DFT results

compound & symmetry & method & shear modulus [GPa] & Young's modulus [GPa] \\
\hline
cubic Hf3N4 & I-43d & DFT-r2SCAN & 117 & 297 \\